monoclinic La2Zn3Al (Cm) was studied in DFT (r2SCAN), where its mean distance d_avg of the 16 nearest atoms from the La site equals 3.441 Å.